DFT results

Task: estimate the r2SCAN result for hexagonal Y3Mg3CuAuGa (space group P-6).
Answer: EFG Vzz (Y) 4.89 ×10²¹ V/m², yttrium electric field gradient (EFG) asymmetry parameter 0.30, EFG Vzz (Mg) -0.25 ×10²¹ V/m², magnesium electric field gradient (EFG) asymmetry parameter 0.03, Mg quadrupolar coupling constant CQ (absolute value) 1.19 MHz and max. NQR freq. (Mg) 0.357 MHz

Q: What does r²SCAN+rVV10 give for rhombohedral SrAgSCl (space group R-3m)?
A: The EFG Vzz (Ag) is -0.56 ×10²¹ V/m², the silver electric field gradient (EFG) asymmetry parameter is 0.00, the EFG Vzz (Sr) is 2.55 ×10²¹ V/m², the strontium electric field gradient (EFG) asymmetry parameter is 0.00, the Sr quadrupolar coupling constant CQ (absolute value) is 18.8 MHz and the max. NQR freq. (Sr) is 3.13 MHz.

Q: What does r2SCAN give for cubic La4NiZn (space group F-43m)?
A: The EFG Vzz (Ni) is 6.94 ×10²¹ V/m², the nickel electric field gradient (EFG) asymmetry parameter is 0.00, the Ni quadrupolar coupling constant CQ (absolute value) is 27.2 MHz, the max. NQR freq. (Ni) is 13.6 MHz, the EFG Vzz (Zn) is 0.37 ×10²¹ V/m² and the zinc electric field gradient (EFG) asymmetry parameter is 0.00.

Task: estimate the r²SCAN+rVV10 result for BaCdS2 (space group Pnma).
Answer: EFG Vzz (Ba) 4.14 ×10²¹ V/m², barium electric field gradient (EFG) asymmetry parameter 0.52, Ba quadrupolar coupling constant CQ (absolute value) 23.6 MHz, max. NQR freq. (Ba) 12.3 MHz, EFG Vzz (Cd) 12.0 ×10²¹ V/m² and cadmium electric field gradient (EFG) asymmetry parameter 0.48

Task: estimate the r2SCAN result for HfZr2C2 (space group C2/c).
Answer: EFG Vzz (Hf) -18.3 ×10²¹ V/m², hafnium electric field gradient (EFG) asymmetry parameter 0.34, Hf quadrupolar coupling constant CQ (absolute value) 1489 MHz, max. NQR freq. (Hf) 315 MHz, EFG Vzz (C) -0.43 ×10²¹ V/m² and carbon electric field gradient (EFG) asymmetry parameter 0.22

Q: What does r2SCAN give for cubic Li3TlMg4F12 (space group Im-3)?
A: The EFG Vzz (Li) is 0.28 ×10²¹ V/m², the lithium electric field gradient (EFG) asymmetry parameter is 0.13, the Li quadrupolar coupling constant CQ (absolute value) is 0.271 MHz, the max. NQR freq. (Li) is 0.136 MHz, the EFG Vzz (Tl) is 0.00 ×10²¹ V/m² and the EFG Vzz (Mg) is 0.56 ×10²¹ V/m².

Q: What does r²SCAN+rVV10 give for trigonal RbMgAsCl6 (space group P312)?
A: The EFG Vzz (Cl) is 11.6 ×10²¹ V/m², the chlorine electric field gradient (EFG) asymmetry parameter is 0.62, the Cl quadrupolar coupling constant CQ (absolute value) is 22.9 MHz and the max. NQR freq. (Cl) is 12.2 MHz.

Task: estimate the r²SCAN+rVV10 result for monoclinic LiBr·2H2O (space group P21/c).
Answer: EFG Vzz (Li) -0.112 ×10²¹ V/m², lithium electric field gradient (EFG) asymmetry parameter 0.70, Li quadrupolar coupling constant CQ (absolute value) 0.109 MHz, max. NQR freq. (Li) 0.059 MHz, EFG Vzz (Br) 1.71 ×10²¹ V/m² and bromine electric field gradient (EFG) asymmetry parameter 0.60

Q: What does r²SCAN+U+rVV10 give for trigonal Tl3CaMn2Cl9 (space group P-3m1)?
A: The EFG Vzz (Ca) is -0.48 ×10²¹ V/m², the calcium electric field gradient (EFG) asymmetry parameter is 0.00, the Ca quadrupolar coupling constant CQ (absolute value) is 0.477 MHz, the max. NQR freq. (Ca) is 0.102 MHz, the EFG Vzz (Mn) is 0.178 ×10²¹ V/m² and the manganese electric field gradient (EFG) asymmetry parameter is 0.00.

Task: estimate the r2SCAN result for Rb3Ca2H4F3 (space group Immm).
Answer: EFG Vzz (Ca) 1.17 ×10²¹ V/m², calcium electric field gradient (EFG) asymmetry parameter 0.78, Ca quadrupolar coupling constant CQ (absolute value) 1.16 MHz and max. NQR freq. (Ca) 0.232 MHz

Task: estimate the r2SCAN result for tetragonal Ag4Zn2Sn (space group I4/mmm).
Answer: EFG Vzz (Ag) -4.01 ×10²¹ V/m², silver electric field gradient (EFG) asymmetry parameter 0.74, EFG Vzz (Zn) -3.69 ×10²¹ V/m², zinc electric field gradient (EFG) asymmetry parameter 0.00, Zn quadrupolar coupling constant CQ (absolute value) 10.9 MHz and max. NQR freq. (Zn) 3.27 MHz

Task: estimate the r²SCAN+rVV10 result for monoclinic BiScSe3 (space group P21/m).
Answer: EFG Vzz (Bi) 9.47 ×10²¹ V/m², bismuth electric field gradient (EFG) asymmetry parameter 0.10, Bi quadrupolar coupling constant CQ (absolute value) 96.7 MHz, max. NQR freq. (Bi) 16.1 MHz, EFG Vzz (Sc) -0.57 ×10²¹ V/m² and scandium electric field gradient (EFG) asymmetry parameter 0.80

Task: estimate the r2SCAN result for triclinic CaSn2O5 (space group P-1).
Answer: EFG Vzz (Ca) -2.15 ×10²¹ V/m², calcium electric field gradient (EFG) asymmetry parameter 0.25, Ca quadrupolar coupling constant CQ (absolute value) 2.12 MHz and max. NQR freq. (Ca) 0.452 MHz

Task: estimate the r²SCAN+rVV10 result for trigonal CsAgAl2Br8 (space group P-3).
Answer: EFG Vzz (Cs) 0.83 ×10²¹ V/m², cesium electric field gradient (EFG) asymmetry parameter 0.00, Cs quadrupolar coupling constant CQ (absolute value) 0.069 MHz, max. NQR freq. (Cs) 0.015 MHz, EFG Vzz (Ag) -0.63 ×10²¹ V/m² and silver electric field gradient (EFG) asymmetry parameter 0.00

Q: What does r2SCAN give for hexagonal SrAgAs (space group P63/mmc)?
A: The EFG Vzz (As) is -8.87 ×10²¹ V/m², the arsenic electric field gradient (EFG) asymmetry parameter is 0.00, the As quadrupolar coupling constant CQ (absolute value) is 66.7 MHz and the max. NQR freq. (As) is 33.4 MHz.

Q: What does r²SCAN+U give for trigonal MgCoRuO6 (space group P-31c)?
A: The EFG Vzz (Mg) is 0.04 ×10²¹ V/m², the EFG Vzz (Co) is -0.22 ×10²¹ V/m², the cobalt electric field gradient (EFG) asymmetry parameter is 0.00, the Co quadrupolar coupling constant CQ (absolute value) is 2.27 MHz, the max. NQR freq. (Co) is 0.487 MHz and the EFG Vzz (Ru) is 5.66 ×10²¹ V/m².

Task: estimate the r2SCAN result for monoclinic CrNi2Pt8 (space group C2/m).
Answer: EFG Vzz (Cr) 1.06 ×10²¹ V/m², chromium electric field gradient (EFG) asymmetry parameter 0.38, Cr quadrupolar coupling constant CQ (absolute value) 3.85 MHz, max. NQR freq. (Cr) 1.97 MHz, EFG Vzz (Ni) 4.60 ×10²¹ V/m² and nickel electric field gradient (EFG) asymmetry parameter 0.13

Task: estimate the r2SCAN result for cubic ScFe4Sn (space group F-43m).
Answer: EFG Vzz (Sc) 0.00 ×10²¹ V/m², EFG Vzz (Fe) -9.20 ×10²¹ V/m², iron electric field gradient (EFG) asymmetry parameter 0.00 and EFG Vzz (Sn) 0.00 ×10²¹ V/m²

Q: What does r2SCAN give for monoclinic YMg11Zn (space group C2/m)?
A: The EFG Vzz (Y) is 1.70 ×10²¹ V/m², the yttrium electric field gradient (EFG) asymmetry parameter is 0.74, the EFG Vzz (Zn) is -1.57 ×10²¹ V/m², the zinc electric field gradient (EFG) asymmetry parameter is 0.41, the Zn quadrupolar coupling constant CQ (absolute value) is 4.62 MHz and the max. NQR freq. (Zn) is 1.34 MHz.

Task: estimate the r²SCAN+rVV10 result for rhombohedral Ag2HfBr6 (space group R-3).
Answer: EFG Vzz (Ag) 2.77 ×10²¹ V/m², silver electric field gradient (EFG) asymmetry parameter 0.00, EFG Vzz (Hf) 1.70 ×10²¹ V/m², hafnium electric field gradient (EFG) asymmetry parameter 0.00, Hf quadrupolar coupling constant CQ (absolute value) 139 MHz and max. NQR freq. (Hf) 29.7 MHz

Task: estimate the r²SCAN+U result for monoclinic MgMnF4 (space group Cm).
Answer: EFG Vzz (Mn) -4.75 ×10²¹ V/m², manganese electric field gradient (EFG) asymmetry parameter 0.11, Mn quadrupolar coupling constant CQ (absolute value) 37.9 MHz and max. NQR freq. (Mn) 11.3 MHz

Q: What does r2SCAN give for orthorhombic Pt2TiGa (space group Pmmn)?
A: The EFG Vzz (Ti) is 0.68 ×10²¹ V/m², the titanium electric field gradient (EFG) asymmetry parameter is 0.83, the Ti quadrupolar coupling constant CQ (absolute value) is 4.05 MHz, the max. NQR freq. (Ti) is 0.803 MHz, the EFG Vzz (Ga) is -2.70 ×10²¹ V/m² and the gallium electric field gradient (EFG) asymmetry parameter is 0.01.

Q: What does r2SCAN give for trigonal La2RhPd3Sn2 (space group P3m1)?
A: The EFG Vzz (Rh) is 6.66 ×10²¹ V/m² and the rhodium electric field gradient (EFG) asymmetry parameter is 0.00.

Task: estimate the r2SCAN result for La2PdAu4Ga3 (space group P-4m2).
Answer: EFG Vzz (La) -3.33 ×10²¹ V/m², lanthanum electric field gradient (EFG) asymmetry parameter 0.57, La quadrupolar coupling constant CQ (absolute value) 16.6 MHz, max. NQR freq. (La) 3.43 MHz, EFG Vzz (Pd) 3.87 ×10²¹ V/m² and palladium electric field gradient (EFG) asymmetry parameter 0.00

Task: estimate the r2SCAN result for monoclinic Sc6P2Te3S (space group C2/m).
Answer: EFG Vzz (P) 0.08 ×10²¹ V/m², phosphorus electric field gradient (EFG) asymmetry parameter 0.51, EFG Vzz (S) -0.95 ×10²¹ V/m², sulfur electric field gradient (EFG) asymmetry parameter 0.37, S quadrupolar coupling constant CQ (absolute value) 1.60 MHz and max. NQR freq. (S) 0.818 MHz

Q: What does r2SCAN give for Fe3Pt12Zn (space group P4/mmm)?
A: The EFG Vzz (Zn) is 0.50 ×10²¹ V/m², the zinc electric field gradient (EFG) asymmetry parameter is 0.21, the Zn quadrupolar coupling constant CQ (absolute value) is 1.47 MHz and the max. NQR freq. (Zn) is 0.437 MHz.

Task: estimate the r2SCAN result for cubic CsMoF7 (space group Pa-3).
Answer: EFG Vzz (Mo) -7.41 ×10²¹ V/m², molybdenum electric field gradient (EFG) asymmetry parameter 0.00, Mo quadrupolar coupling constant CQ (absolute value) 3.94 MHz and max. NQR freq. (Mo) 1.18 MHz

Task: estimate the r²SCAN+U+rVV10 result for monoclinic ZnVCl4 (space group P2/m).
Answer: EFG Vzz (Zn) 0.51 ×10²¹ V/m², zinc electric field gradient (EFG) asymmetry parameter 0.08, Zn quadrupolar coupling constant CQ (absolute value) 1.50 MHz, max. NQR freq. (Zn) 0.450 MHz, EFG Vzz (V) -0.32 ×10²¹ V/m² and vanadium electric field gradient (EFG) asymmetry parameter 0.17

Task: estimate the r²SCAN+rVV10 result for triclinic C3BiH9 (space group P-1).
Answer: EFG Vzz (Bi) -59.9 ×10²¹ V/m², bismuth electric field gradient (EFG) asymmetry parameter 0.13, Bi quadrupolar coupling constant CQ (absolute value) 611 MHz and max. NQR freq. (Bi) 102 MHz

Task: estimate the r2SCAN result for Cs2LiCuF6 (space group P-3m1).
Answer: EFG Vzz (Cs) 4.79 ×10²¹ V/m², cesium electric field gradient (EFG) asymmetry parameter 0.00, Cs quadrupolar coupling constant CQ (absolute value) 0.398 MHz, max. NQR freq. (Cs) 0.085 MHz, EFG Vzz (Li) 0.095 ×10²¹ V/m² and lithium electric field gradient (EFG) asymmetry parameter 0.00

Q: What does r2SCAN give for Sc2TiO5 (space group Pnma)?
A: The EFG Vzz (Ti) is -6.26 ×10²¹ V/m², the titanium electric field gradient (EFG) asymmetry parameter is 0.57, the Ti quadrupolar coupling constant CQ (absolute value) is 37.4 MHz and the max. NQR freq. (Ti) is 7.75 MHz.

Task: estimate the r2SCAN result for orthorhombic YMg14Bi (space group Amm2).
Answer: EFG Vzz (Y) -1.87 ×10²¹ V/m², yttrium electric field gradient (EFG) asymmetry parameter 0.56, EFG Vzz (Bi) -49.4 ×10²¹ V/m², bismuth electric field gradient (EFG) asymmetry parameter 0.59, Bi quadrupolar coupling constant CQ (absolute value) 504 MHz and max. NQR freq. (Bi) 81.6 MHz